Within ωB97M-V/C-PCM//B3LYP-D4 with no outer waters and a literature proton hydration energy, the aqueous equilibrium [TaOF2(OH)2(H2O)]⁻ ⇌ [TaOF2(OH)3]²⁻ + H⁺ (remark: the same calculation in ωB97M-V/SMD missed its lab check) is found to have a pK_a at 25 °C of 11.6. Within ωB97M-V/C-PCM//B3LYP-D4 with no outer waters and a literature proton hydration energy, H⁺ release in aqueous medium ([Sb(C₆H₆O₇)(OH)] + H₂O ⇄ [Sb(C₆H₄O₇)(H₂O)₂]⁻ + H⁺) (ligand, in any protonation state: citrate) (remark: the same calculation in ωB97M-V/SMD missed its lab check) is found to have a pK_a at 25 °C of 5.7. H⁺ release from aqueous [Sr(C₂HO₄)(H₂O)₆]⁺ to form dissolved [Sr(C₂O₄)(H₂O)₆] (ligand, in any protonation state: oxalate) was studied in r2SCAN-D4/SMD//B3LYP-D4 with no outer waters and a literature proton hydration energy (remark: the same calculation in ωB97M-V/SMD missed its lab check; the method's mean absolute error on like measurements is 4.0 log units), where its pK_a at 25 °C equals 5.2. the addition of H₂O to [Mn(C₆H₅O₇)(H₂O)₄]⁻ with loss of H⁺ to form [Mn(C₆H₅O₇)(OH)(H₂O)₄]²⁻ in aqueous media (ligand, in any protonation state: citrate) was studied in LC-ωPBE-D3(BJ)/SMD//B3LYP-D4 with no outer waters and a literature proton hydration energy (remark: the same calculation in ωB97M-V/SMD missed its lab check; the method's mean absolute error on like measurements is 4.1 log units), where its pK_a at 25 °C equals 18.6. Within r2SCAN-D4/SMD//B3LYP-D4 with no outer waters and a literature proton hydration energy, the protolytic equilibrium [Au(NO₃)(H₂O)] ⇌ [Au(NO₃)(OH)]⁻ + H⁺ in aqueous medium (ligand, in any protonation state: nitrate) (remark: the same calculation in ωB97M-V/SMD missed its lab check; the method's mean absolute error on like measurements is 4.0 log units) is found to have a pK_a at 25 °C of 2.3. Within ωB97M-V/SMD//B3LYP-D4 with no outer waters and a literature proton hydration energy, the aqueous equilibrium [Cu(NO3)(H2O)5]⁺ ⇌ [Cu(NO3)(OH)(H2O)4] + H⁺ (ligand, in any protonation state: nitrate) (remark: this method missed its lab check; the method's mean absolute error on like measurements is 4.1 log units) is found to have a pK_a at 25 °C of 5.4 and a standard Gibbs free energy of reaction at 25 °C of 30.9 kJ mol⁻¹. the aqueous equilibrium [B(C4H4O6)(OH)] + H2O ⇌ [B(C4H4O6)(OH)2]⁻ + H⁺ (ligand, in any protonation state: L-tartrate) was studied in ωB97M-V/SMD//B3LYP-D4 with 12 explicit outer waters (remark: this method missed its lab check; the method's mean absolute error on like measurements is 1.6 log units), where its pK_a at 25 °C equals -2.0 and its standard Gibbs free energy of reaction at 25 °C equals -11.4 kJ mol⁻¹. Within PBE0-D3(BJ)/SMD//B3LYP-D4 with 12 explicit outer waters, the aqueous ionization of [La(C₂H₆O₇P₂)(H₂O)₆]⁺ to [La(C₂H₅O₇P₂)(H₂O)₅] and H⁺ accompanied by H₂O loss (ligand, in any protonation state: 1-hydroxyethane-1,1-diphosphonate) (remark: the same calculation in ωB97M-V/SMD missed its lab check; the method's mean absolute error on like measurements is 2.2 log units) is found to have a pK_a at 25 °C of 5.4. the protolytic equilibrium [Cr(C₂H₅O₇P₂)(H₂O)₄] ⇌ [Cr(C₂H₅O₇P₂)(OH)(H₂O)₃]⁻ + H⁺ in aqueous medium (ligand, in any protonation state: 1-hydroxyethane-1,1-diphosphonate) was studied in ωB97M-V/SMD//B3LYP-D4 with no outer waters and a literature proton hydration energy (remark: this method missed its lab check; the method's mean absolute error on like measurements is 4.1 log units), where its pK_a at 25 °C equals 3.1 and its standard Gibbs free energy of reaction at 25 °C equals 17.5 kJ mol⁻¹. the loss of H⁺ from [Cr(H₃SiO₄)(H₂O)₅]²⁺ to form [Cr(H₃SiO₄)(OH)(H₂O)₄]⁺ in aqueous solution (ligand, in any protonation state: silicate) was studied in r2SCAN-D4/SMD//B3LYP-D4 with no outer waters and a literature proton hydration energy (remark: the same calculation in ωB97M-V/SMD missed its lab check; the method's mean absolute error on like measurements is 4.0 log units), where its pK_a at 25 °C equals -1.1. the aqueous equilibrium [Sr(C4H4O6)(H2O)6] ⇌ [Sr(C4H4O6)(OH)(H2O)5]⁻ + H⁺ (ligand, in any protonation state: L-tartrate) was studied in ωB97M-V/SMD//B3LYP-D4 with 12 explicit outer waters (remark: this method missed its lab check; the method's mean absolute error on like measurements is 1.6 log units), where its pK_a at 25 °C equals 12.2 and its standard Gibbs free energy of reaction at 25 °C equals 69.9 kJ mol⁻¹. the protolytic equilibrium [Au(C₃H₃O₄)(H₂O)] ⇌ [Au(C₃H₃O₄)(OH)]⁻ + H⁺ in aqueous medium (ligand, in any protonation state: malonate) was studied in r2SCAN-D4/SMD//B3LYP-D4 with 12 explicit outer waters (remark: the same calculation in ωB97M-V/SMD missed its lab check; the method's mean absolute error on like measurements is 2.6 log units), where its pK_a at 25 °C equals 3.7. the loss of H⁺ and H₂O from [Bi(H₃SiO₄)(H₂O)₇]²⁺ to give [Bi(H₃SiO₄)(OH)(H₂O)₅]⁺ in aqueous solution (ligand, in any protonation state: silicate) was studied in r2SCAN-D4/SMD//B3LYP-D4 with no outer waters and a literature proton hydration energy (remark: the same calculation in ωB97M-V/SMD missed its lab check; the method's mean absolute error on like measurements is 4.0 log units), where its pK_a at 25 °C equals 1.6. the aqueous equilibrium [Y(NH2OH)(H2O)7]³⁺ ⇌ [Y(NH2O)(H2O)6]²⁺ + H2O + H⁺ (ligand, in any protonation state: hydroxylamine) was studied in ωB97M-V/C-PCM//B3LYP-D4 with no outer waters and a literature proton hydration energy (remark: the same calculation in ωB97M-V/SMD missed its lab check), where its pK_a at 25 °C equals 0.2. Within PBE0-D3(BJ)/SMD//B3LYP-D4 with 12 explicit outer waters, the loss of H⁺ from [Pt(C₃H₄N₂)(H₂O)₃]²⁺ to form [Pt(C₃H₄N₂)(OH)(H₂O)₂]⁺ in aqueous solution (ligand, in any protonation state: imidazole) (remark: the same calculation in ωB97M-V/SMD missed its lab check; the method's mean absolute error on like measurements is 2.2 log units) is found to have a pK_a at 25 °C of -0.4. the aqueous equilibrium [Sn(C6H4O2)(H2O)2] ⇌ [Sn(C6H4O2)(OH)]⁻ + H2O + H⁺ (ligand, in any protonation state: catecholate) was studied in ωB97M-V/C-PCM//B3LYP-D4 with no outer waters and a literature proton hydration energy (remark: the same calculation in ωB97M-V/SMD missed its lab check), where its pK_a at 25 °C equals 4.2. Within PBE0-D3(BJ)/SMD//B3LYP-D4 with no outer waters and a literature proton hydration energy, the aqueous equilibrium [TeO(HO2)2(OH)3]⁻ ⇌ [TeO2(HO2)2(OH)2]²⁻ + H⁺ (ligand, in any protonation state: peroxide) (remark: the same calculation in ωB97M-V/SMD missed its lab check; the method's mean absolute error on like measurements is 4.1 log units) is found to have a pK_a at 25 °C of 11.8. Within ωB97M-V/SMD//B3LYP-D4 with no outer waters and a literature proton hydration energy, the acid dissociation [Pb(C₂H₇NO)(H₂O)₄]²⁺ ⇌ [Pb(C₂H₇NO)(OH)]⁺ + 3 H₂O + H⁺ in water (ligand, in any protonation state: ethanolamine) (remark: this method missed its lab check; the method's mean absolute error on like measurements is 4.1 log units) is found to have a pK_a at 25 °C of 4.4 and a standard Gibbs free energy of reaction at 25 °C of 25.1 kJ mol⁻¹. Within r2SCAN-D4/SMD//B3LYP-D4 with 12 explicit outer waters, the protolytic equilibrium [TaO(C₂H₄NO₂)₂(OH)(H₂O)] ⇌ [TaO(C₂H₄NO₂)₂(OH)₂]⁻ + H⁺ in aqueous medium (ligand, in any protonation state: glycinate) (remark: the same calculation in ωB97M-V/SMD missed its lab check; the method's mean absolute error on like measurements is 2.6 log units) is found to have a pK_a at 25 °C of 3.7. Within PBE0-D3(BJ)/SMD//B3LYP-D4 with no outer waters and a literature proton hydration energy, the acid dissociation [Bi(C₅H₇O₂)(H₂O)₆]²⁺ ⇌ [Bi(C₅H₇O₂)(OH)(H₂O)₂]⁺ + 3 H₂O + H⁺ in water (ligand, in any protonation state: acetylacetonate) (remark: the same calculation in ωB97M-V/SMD missed its lab check; the method's mean absolute error on like measurements is 4.1 log units) is found to have a pK_a at 25 °C of -0.8. Within LC-ωPBE-D3(BJ)/SMD//B3LYP-D4 with no outer waters and a literature proton hydration energy, the aqueous equilibrium [LaCl2(H2O)7]⁺ ⇌ [LaCl2(OH)(H2O)4] + 2 H2O + H⁺ (remark: the same calculation in ωB97M-V/SMD missed its lab check; the method's mean absolute error on like measurements is 4.1 log units) is found to have a pK_a at 25 °C of 12.8. the loss of H⁺ and H₂O from [Ce(C₂H₄NO₂)(H₂O)₇]²⁺ to give [Ce(C₂H₄NO₂)(OH)(H₂O)₅]⁺ in aqueous solution (ligand, in any protonation state: glycinate) was studied in r2SCAN-D4/SMD//B3LYP-D4 with 12 explicit outer waters (remark: the same calculation in ωB97M-V/SMD missed its lab check; the method's mean absolute error on like measurements is 2.6 log units; Ce's f orbital was held fixed, which can move it by several kJ/mol), where its pK_a at 25 °C equals 8.1. the conversion of aqueous [Ba(C₂H₇O₇P₂)(H₂O)₆]⁺ and H₂O into [Ba(C₂H₆O₇P₂)(H₂O)₇] and H⁺ (ligand, in any protonation state: 1-hydroxyethane-1,1-diphosphonate) was studied in ωB97M-V/SMD//B3LYP-D4 with 12 explicit outer waters (remark: this method missed its lab check; the method's mean absolute error on like measurements is 1.6 log units), where its pK_a at 25 °C equals -4.0 and its standard Gibbs free energy of reaction at 25 °C equals -22.9 kJ mol⁻¹. Within ωB97M-V/C-PCM//B3LYP-D4 with no outer waters and a literature proton hydration energy, the aqueous equilibrium [Sn(CH3N5)(OH)(H2O)2]⁺ ⇌ [Sn(CH2N5)(OH)(H2O)2] + H⁺ (ligand, in any protonation state: 5-aminotetrazolate) (remark: the same calculation in ωB97M-V/SMD missed its lab check) is found to have a pK_a at 25 °C of 2.7. the aqueous equilibrium [Ce(C3H3O4)(H2O)7]³⁺ ⇌ [Ce(C3H3O4)(OH)(H2O)6]²⁺ + H⁺ (ligand, in any protonation state: malonate) was studied in PBE0-D3(BJ)/SMD//B3LYP-D4 with 12 explicit outer waters (remark: the same calculation in ωB97M-V/SMD missed its lab check; the method's mean absolute error on like measurements is 2.2 log units), where its pK_a at 25 °C equals -0.9. Within ωB97M-V/SMD//B3LYP-D4 with no outer waters and a literature proton hydration energy, the aqueous ionization of [Cr(C₆H₆O₇)(H₂O)₄]⁺ to [Cr(C₆H₅O₇)(H₂O)₃] and H⁺ accompanied by H₂O loss (ligand, in any protonation state: citrate) (remark: this method missed its lab check; the method's mean absolute error on like measurements is 4.1 log units) is found to have a pK_a at 25 °C of -6.0 and a standard Gibbs free energy of reaction at 25 °C of -34.2 kJ mol⁻¹. Within ωB97M-V/SMD//B3LYP-D4 with no outer waters and a literature proton hydration energy, the reaction [Sn(C₃H₂O₄)(H₂O)₂](aq) ⇌ [Sn(C₃H₂O₄)(OH)]⁻(aq) + H₂O + H⁺(aq) (ligand, in any protonation state: malonate) (remark: this method missed its lab check; the method's mean absolute error on like measurements is 4.1 log units) is found to have a pK_a at 25 °C of 1.3 and a standard Gibbs free energy of reaction at 25 °C of 7.6 kJ mol⁻¹. the addition of H₂O to [Ni(C₁₀H₁₃N₂O₈)]⁻ with loss of H⁺ to form [Ni(C₁₀H₁₂N₂O₈)(H₂O)]²⁻ in aqueous media (ligand, in any protonation state: ethylenediaminetetraacetate) was studied in PBE0-D3(BJ)/SMD//B3LYP-D4 with 12 explicit outer waters (remark: the same calculation in ωB97M-V/SMD missed its lab check; the method's mean absolute error on like measurements is 2.2 log units; a species may have a lower form), where its pK_a at 25 °C equals 3.6. the aqueous equilibrium [Bi(NH2OH)(H2O)7]³⁺ ⇌ [Bi(NH2OH)(OH)(H2O)6]²⁺ + H⁺ (ligand, in any protonation state: hydroxylamine) was studied in r2SCAN-D4/SMD//B3LYP-D4 with no outer waters and a literature proton hydration energy (remark: the same calculation in ωB97M-V/SMD missed its lab check; the method's mean absolute error on like measurements is 4.0 log units), where its pK_a at 25 °C equals 1.3. Within DLPNO-CCSD(T)/CBS//B3LYP-D4 plus ωB97M-V/SMD solvation with no outer waters and a literature proton hydration energy, the loss of H⁺ and H₂O from [Hf(HPO₄)(H₂O)₆]²⁺ to give [Hf(HPO₄)(OH)(H₂O)₄]⁺ in aqueous solution (ligand, in any protonation state: phosphate) (remark: the same calculation in ωB97M-V/SMD missed its lab check; the method's mean absolute error on like measurements is 4.4 log units) is found to have a pK_a at 25 °C of -4.9. Within LC-ωPBE-D3(BJ)/SMD//B3LYP-D4 with no outer waters and a literature proton hydration energy, H⁺ release from aqueous [Mn(C₆H₅O₂)(H₂O)₄]⁺ to form dissolved [Mn(C₆H₄O₂)(H₂O)₄] (ligand, in any protonation state: catecholate) (remark: the same calculation in ωB97M-V/SMD missed its lab check; the method's mean absolute error on like measurements is 4.1 log units) is found to have a pK_a at 25 °C of 10.5. Within r2SCAN-D4/SMD//B3LYP-D4 with no outer waters and a literature proton hydration energy, the aqueous ionization of [Sn(HSO₄)(H₂O)₄]⁺ to [Sn(SO₄)(H₂O)₃] and H⁺ accompanied by H₂O loss (ligand, in any protonation state: sulfate) (remark: the same calculation in ωB97M-V/SMD missed its lab check; the method's mean absolute error on like measurements is 4.0 log units) is found to have a pK_a at 25 °C of -6.8.